When non-crystalline W60B15N25 (quenched from the melt) is calculated with GGA-PBEsol (remark: some light atoms bonded to each other; a learned potential made the glass), the shortest B–B nearest-neighbor distance is 1.72 Å, the shortest d(B–N) is 1.43 Å, the shortest d(B–W) is 2.09 Å, the shortest N–N nearest-neighbor distance is 2.36 Å, the shortest d(N–W) is 1.88 Å and the shortest W–W nearest-neighbor distance is 2.52 Å.
We ran GGA-PBEsol on randomly placed B atoms on Al sites in NiAl [Pm-3m] (11.8 per 100 lattice sites, or 24% of the Al sites) (remark: the lattice partly rebuilt itself on relaxing; not fully relaxed) and found that its minimum B–B nearest-neighbor distance is 2.24 Å, its minimum interatomic distance r_min for B-Al pairs is 2.21 Å, its minimum interatomic distance r_min for B-Ni pairs is 1.94 Å, its minimum Al–Al nearest-neighbor distance is 2.56 Å, its minimum interatomic distance r_min for Al-Ni pairs is 2.27 Å and its minimum Ni–Ni nearest-neighbor distance is 2.29 Å.